Within HSE06, In3BO6 (Pnma) is found to have an E_f of -1.82 eV/atom.

Within r²SCAN, Al1 As1 Ge1 O6 (P42nm) is found to have a bulk modulus B0 of 246 GPa.

Al4 S8 Si1 (F-43m) was studied in r2SCAN+rVV10, where its E_f equals -1.05 eV/atom.

Within HSE06, as a correction to r2SCAN, Ba3 Cl1 F5 Hf2 K2 O5(001) surface (P4/nmm) (against: CdTe) is found to have an IP (HSE06) of 5.83 eV and an electron affinity (EA) from the HSE06 hybrid functional of 0.74 eV.

Within r²SCAN, Cd2 O3 Rb2 (C2/m) is found to have a ρ_calc of 5.17 g/cc and a cohesion energy of 2.98 eV/atom.

Ge5 Sc1(001) surface (Cmcm) was studied in r²SCAN, where its vacuum work function equals 4.43 eV.

H_i in Ca1 Te2 Tl2 (R-3m) was studied in r2SCAN, against HSE06's band edges, where its donor ionization energy equals 1.04 eV, its acceptor transition level relative to the valence band maximum equals 0.06 eV, its trap depth of the deepest defect level, relative to the nearest band edge equals 0.06 eV and its defect formation energy of interstitial hydrogen in the +1 charge state for EF at the top of the valence band equals 1.94 eV.

Within r²SCAN, MnGe (P63/mmc) is found to have a G-modulus of 43 GPa and a Young's modulus of 111 GPa.

P_S in Cu1 Ga1 S2 Se2 Sr1 Zn1 (P31) was studied in the study of a defect (r2SCAN, against HSE06's band edges), where its defect formation enthalpy at mid-gap EF under the growth conditions most favourable to the defect equals 1.00 eV.

Within HSE06, Br2 P2 S3 Se1 Zn8 (P-4) is found to have a theoretical VBM–CBM gap of 2.70 eV.

Within r²SCAN, Au1 C1 Nb2 (Cmcm) is found to have a G-modulus of 82 GPa and a Young's modulus of 218 GPa.

Within HSE06, Gd1 Lu3 O6 (Ia-3) is found to have a theoretical VBM–CBM gap of 5.31 eV.

Within r²SCAN, B15 Cu16 In1 S32 (P-4) is found to have a net spin moment of 0.00 Bohr magnetons per atom.

Cu1 Ge1 Ti1 (Pnma) was studied in r²SCAN, where its G-modulus equals 65 GPa and its Young's modulus equals 170 GPa.

Within r²SCAN, H_i in half-Heusler TiCoSb is found to have a binding energy of a single interstitial H atom of -1.30 eV, a lattice volume expansion due to a single hydrogen interstitial of 3.5 Å3 and a Δμ_tot of the cell upon incorporation of a single H atom of 0.79 μB.

MgZn4TeO8 (P43212) was studied in HSE06, where its theoretical VBM–CBM gap equals 3.19 eV.